| Compound | Space group | Case | Theory | Remark | Result |
|---|---|---|---|---|---|
| vacant O site near the interface between SiO2 and relaxed Si0.25Ge0.75(001) | - | 1.5 Å from interface 1 in a-SiO2, coordinated by 2 Si | DFT-HSE06 | one site in one model | net spin moment (charge state 0) 0.00 μB; shortest distance across the vacancy, Si-Si (charge state 0) 2.39 Å |
| amorphous SiO2 surface with 4.1 OH groups per nm² | - | band of the Si-O stretch of OH bonded to Si (mixed with the motion of the slab's own bonds; the lower in wavenumber of 2 such; 4 modes per cell) at the reacting site before the step O-H* + Hf(NEtMe)4 → O-Hf(NEtMe)3* + HNEtMe, A_cell = 1.5 nm² | DFT-PBEsol | not checked against measurements; one small patch, and a learned potential made the glass; rough, from few k-points | infrared intensity (per cell, summed over both in-plane directions) 580 km/mol |
| amorphous In-Ga-Zn oxide (In:Ga:Zn = 1:4:1) | - | O atom (bonded to 2 Ga and 1 Zn; 2.93 Å from the defect) at an O vacancy holding two H (charge 0; as two H on metals; the missing O was bonded to 3 Ga; nearest metals Ga at 2.1 Å, Ga at 2.3 Å, Ga at 2.9 Å, Zn at 3.0 Å and Ga at 3.2 Å) | LAK on r2SCAN geometries | such values missed their lab check; a learned potential made the glass; includes a lasting rearrangement of the glass; the sign means little, as η is near 1 | quadrupole coupling C_Q of ¹⁷O 3.25 MHz |
| monoclinic ZrO2 | P21/c | La on Zr's site next to Ti on Zr's site, charge 0, spin 1/2, about C1 symmetry, nucleus: La with 7 O at 2.24 to 2.50 Å, part of the defect, 4.49 Å from the atom with the most spin | PBEsol on HSE06 geometries | a lower, rearranged state exists; the isotropic part lacks core polarization | isotropic ¹³⁹La hyperfine coupling a 51.2 MHz; axial ¹³⁹La hyperfine coupling b (A∥ = a + 2b) 18.2 MHz |
| oxygen vacancy near the a-HfO2/a-SiO2 interface (model 2) | - | 0.3 Å into the amorphous HfO2 from interface 1, total charge 0, reaction: the O vacancy + H2 → 2 H on its cations | DFT-HSE06 | one path at one site in one model; the H2 is bound to the site; may include a change elsewhere in the stack; not checked against measurements | reverse barrier 1.33 eV |
| gas-phase oxidative addition RhCp + PH3 → RhH(PH2)Cp | - | - | PBE0-D3(BJ)//ωB97X-D3(BJ) | the same calculation in ωB97M-V missed its lab check on activation energies; one step's saddle wasn't found in DFT | transition-state enthalpy at 298 K (relative to the separated reactants, triplet path, step 2 of 2) -129.6 kJ/mol |
| amorphous In-Ga-Zn oxide (In:Ga:Zn = 2:1:1) | - | O atom (bonded to 2 In and 1 Zn at 1.94 to 2.17 Å), defect-free, quenched sample 8 | LAK on r2SCAN geometries | such values missed their lab check; a learned potential made the glass | quadrupole coupling C_Q of ¹⁷O 4.15 MHz |
| gaseous Ir(NH3) | - | name: ammineiridium | binary-encounter-Bethe (BEB) theory on G0W0 levels//ωB97X-D3(BJ) | not checked against measurements | peak total electron-impact ionization cross section 14.4 Å²; electron energy at the peak of the ionization cross section 59 eV |
| amorphous In2O3 (a-In2O3) | - | nearest metal to an H on metal at an O vacancy holding one H (charge -1; with two electrons trapped on metals) | LAK ΔSCF on r2SCAN geometries | not checked against measurements; a learned potential made the glass; most sites may ionize in a larger cell; some sites aren't minima in HSE06; some sites include a lasting rearrangement of the glass; most sites are probably less stable than at charge +1 | scatter (1σ) of the core-level In 3d binding-energy shift (over 9 sites where that is In) 0.22 eV |
| bare iridium (111) substrate | - | band of the symmetric Mo-F stretch of F bonded to Mo (one mode per cell) at the reacting site after the step MoF6 → MoF5* + F*, A_cell = 1.0 nm² | r2SCAN+rVV10 | not checked against measurements; the product may have lower forms | infrared intensity (per cell, field normal to the surface) 87 km/mol |
| ordered Hf0.5Zr0.5O2 | Pc | rhodium replacing hafnium (Rh_Hf), total magnetic moment 1 μB for q = -4 and 0 μB for q = -5, metastable configuration at q = -4 | DFT-r2SCAN | it has rearranged away from the named sites; one charge is never the lowest (negative U); this method missed its lab check | transition level above valence band (-4/-5) 3.72 eV; transition level below conduction band (-4/-5) 0.74 eV |
| m-hafnium oxide | - | pair made of tin replacing hafnium and interstitial nitrogen (Sn_Hf–N_i), charge 0, spin 1/2, about C1 symmetry, nucleus: O with 1 Sn at 2.02 Å and 2 Hf at 2.02 to 2.13 Å, 2.76 Å from the atom with the most spin | r2SCAN on HSE06 geometries | in a test radical the isotropic part was over 25% off the all-electron value | isotropic ¹⁷O hyperfine coupling a -10.6 MHz; axial ¹⁷O hyperfine coupling b (A∥ = a + 2b) -4.03 MHz |
| Be_Ru substitutional defect in amorphous Ru50Ti50 | - | site-averaged | PBEsol on r2SCAN geometries | not checked against measurements; a learned potential made the glass | substitution energy (against bulk Be and bulk Ru) 0.17 eV |
| the aqueous cleavage of the Si-O bond of Si(OSiH3)2(SiH3)-OSiH3 (a cluster model of silicon's native oxide) by H3PO4 | - | 3 further explicit waters, etchant at 1 mol/L, associative path | LC-ωPBE-D3(BJ)/SMD//B3LYP-D4 | this method missed its lab check | Gibbs energy of the reactant complex relative to the separated reactants (25 °C) 31.7 kJ/mol; Gibbs energy of the first transition state relative to the separated reactants (Si-O forms, 25 °C) 73.7 kJ/mol; Gibbs energy of the intermediate relative to the separated reactants (adduct, 25 °C) 71.9 kJ/mol; Gibbs energy of the product complex relative to the separated reactants (25 °C) 32.0 kJ/mol |
| Si–Co–Si-terminated CoSi2(111) dosed from the pristine state to 3.6 adsorbed S per nm² | - | reaction 1/2 S2(g) → S(surface), A = 1.10 nm² per surface cell | rev-vdW-DF2//r2SCAN+rVV10 | not checked against measurements; a rebuilt layer, which a real surface needn't reach | mean reaction energy (from zero up to this coverage) -1.93 eV; mean reaction energy (from 0.9 per nm² up to this coverage) -1.95 eV |
| IGZO | P2/m | pair made of lithium replacing zinc and lithium replacing zinc (Li_Zn–Li_Zn), ordered-cation model, N↑ − N↓ equivalent to 0 μB at q = 0 and 1 μB at q = -1, q = -1 not in its lowest-energy configuration but a metastable one | DD-r2SCAN | one vibration describes it poorly; from an extrapolated curve; such barriers missed their lab check, and real ones can be far lower | classical capture barrier from the configuration-coordinate curves (electron capture at charge 0) 0.39 eV |
| amorphous indium gallium zinc oxide with an atomic ratio of In:Ga:Zn = 2:1:3 | - | In atom (bonded to 5 O at 2.06 to 2.28 Å), non-defective cell, melt-quench realization 4 | r2SCAN with semicore states | such values missed their lab check, which had only other elements; a learned potential made the glass | quadrupole coupling C_Q of ¹¹⁵In -146 MHz |
| Hf_Ir substitutional defect in amorphous Ir45Ta55 | - | site-averaged | PBEsol on r2SCAN geometries | not checked against measurements; a learned potential made the glass; only 2 sites gave a value | substitution energy (against bulk Hf and bulk Ir) 0.83 eV |
| amorphous In-Zn mixed oxide with a molar In-to-Zn ratio of 2:1 | - | O atom (neighbours Zn at 1.97 Å (which has 4 O), Zn at 2.00 Å (4 O), In at 2.16 Å (6 O), In at 2.41 Å (5 O)), pristine structure from quench run 5, 1 eV line broadening, absolute energy scale set by the measured peak of ZnO | r2SCAN with half a core hole | not checked against measurements; a learned potential made the glass | peak cross-section of the O K-edge absorption (1st of 3 peaks) 0.76 Mb; peak cross-section of the O K-edge absorption (2nd of 3 peaks) 1.16 Mb; peak cross-section of the O K-edge absorption (3rd of 3 peaks) 0.42 Mb |
| bare InAs(110) | - | surface As atom (bonded to 3 In, and to Si of the adsorbate; 0.4 Å below the adsorbate-free surface's top heavy atom) beside the adsorbed product of the step SiH3(NiPr2) → SiH3* + NiPr2*, coverage 0.64 per nm² | PBEsol ΔSCF on r2SCAN+rVV10 geometries | its lab check passed, but had no case like this; its calibration, in a metal, may not carry over; the product may have lower forms | core-level As 3d5/2 binding energy (from the vacuum level of the adsorbate-free surface, calibrated to one measured line) 45.76 eV |
| a C dangling bond (backed by three Si) near the interface of SiO2 on the polar faces of 4H-SiC | - | 0.8 Å into the 4H-SiC from interface 2, the C face, (000-1), of 4H-SiC against SiO2, total charge 0, reaction: C-H + H2O → C-OH + H2 | DFT-r2SCAN | one path at one site in one model; a lower spin state wasn't relaxed; only H's modes are counted, with one too many at the saddle; not checked against measurements | zero-point correction to the forward barrier (with hydrogen) -0.106 eV; zero-point correction to the forward barrier (with deuterium) -0.075 eV; zero-point correction to the reverse barrier (with hydrogen) 0.169 eV; zero-point correction to the reverse barrier (with deuterium) 0.119 eV; zero-point correction to the reaction energy (with hydrogen) -0.275 eV; zero-point correction to the reaction energy (with deuterium) -0.195 eV |
| aluminum nitride | - | pair made of yttrium replacing aluminum and interstitial hydrogen (Y_Al–H_i), charge -1, Cs symmetry, local vibrational mode: the 3rd highest of 3 | DFT-r2SCAN | - | share of the mode's kinetic energy (on the defect's H) 0.94; angle of the motion from the c axis (for the defect's H) 7 degrees |
| vanadium nitride | P-6m2 | Mn impurity, Δμi ≤ 0 and vacancy E_f ≥ 0 as the only bounds on the rich limits, no limits from other compounds | PBEsol on r2SCAN geometries | not checked against measurements; this route is in doubt | equilibrium activation energy of diffusion as an interstitial, from its most stable site (V-rich) 7.64 eV; equilibrium activation energy of diffusion as an interstitial, from its most stable site (N-rich) 10.40 eV |
| Be_Ti substitutional defect in amorphous Ti38B25N37 | - | site-averaged | DFT-r2SCAN | a learned potential made the glass | magnetic moment of Be 0 μB; distance from Be to its nearest atom 1.65 Å |
| monolayer WS2 capped with amorphous HfO2 | - | O atom (bonded to 4 Hf at 2.08 to 2.41 Å; 4.6 Å from the defect's centre; 5.2 Å into the amorphous HfO2 from the other interface) at an O vacancy (charge +2; 4.2 Å into the amorphous HfO2 from the interface) in a stack | HSE06 ΔSCF on HSE06+D3(BJ) geometries | atoms' shifts narrowly missed their lab check; one small model of the interface | core-level O 1s binding-energy shift (relative to the mean line inside the amorphous HfO2 without the defect) 0.79 eV |
| anatase TiO2 (I41/amd) with Sb on 1.56% of the Ti sites (4.6×10²⁰ cm⁻³) | - | periodic array of neutral dopants, at the undoped r2SCAN lattice, no spin-orbit coupling | TASK on r2SCAN geometries | not checked against measurements | Fermi level above the conduction band edge 0.196 eV |
| first-order saddle point on the gas-phase protolysis pathway from Pt(NH2)3F3 + NH3 to Pt(NH2)4F2 + HF | - | on the singlet potential energy surface | ωB97X-D3(BJ) | - | H-F distance (forming bond) 1.55 Å; H-F Mayer bond order (forming bond) 0.17 |
| amorphous In-Ga oxide (In:Ga = 1:2) | - | Ga atom (bonded to 4 O; 3.63 Å from the defect) at interstitial H (charge -1; as a hydroxyl; nearest metals Ga at 2.4 Å, In at 2.7 Å, Ga at 2.8 Å, Ga at 3.1 Å and Ga at 3.2 Å) | DFT-r2SCAN | such values missed their lab check; a learned potential made the glass; metals trap two of the electrons, and in HSE06 such forms are almost never as stable as charge +1; includes a lasting rearrangement of the glass | quadrupole coupling C_Q of ⁷¹Ga -19.9 MHz; field-gradient asymmetry η 0.40 |
| Ti2N | P42/mnm | dissolved Ga, rich limits set by the pure elements or spontaneous vacancies, ignoring other compounds | RPBE on r2SCAN geometries | not checked against measurements | equilibrium activation energy of diffusion as an interstitial, from its most stable site (Ti-rich) 1.46 eV; equilibrium activation energy of diffusion as an interstitial, from its most stable site (N-rich) 2.74 eV |
| (110) RuAl with 9.0 F nm⁻² on its terrace | - | etch step *RuF4 + *F → RuF5(g) (the Ru is an adatom, and takes F from the terrace), A = 1.00 nm² per surface cell | r2SCAN+rVV10 | not checked against measurements; r2SCAN+rVV10's magnetism here may be an artefact; the initial surface has a lower form | reaction energy (to the adsorbed product in its lowest form found) 0.49 eV |
| Ti2AlN | P6_3/mmc | boron interstitial migration, fast-diffusion direction, parallel to the (001) plane | PBEsol + harmonic transition-state theory on rescaled r2SCAN geometries and vibrations | not checked against measurements | log10 of the diffusivity in m²/s (100 °C) -21.2; log10 of the diffusivity in m²/s (400 °C) -14.7; log10 of the diffusivity in m²/s (800 °C) -11.7; activation energy of diffusion (Arrhenius slope at 400 °C) 1.08 eV; log10 of the diffusion prefactor D0 in m²/s (400 °C) -6.6 |
| interstitial molecular O2 in amorphous indium gallium oxide (In:Ga = 2:1) | - | at a site beside a void where it rests at charge 0 as a triplet O2 molecule, with O bonded to In at 2.33 Å, In at 2.52 Å, and O bonded to In at 2.64 Å, In at 2.65 Å | HISS | a learned potential made the glass; not checked against measurements, and a related check on crystals missed; one site in one model | transition level below conduction band (-1/-2) 1.50 eV |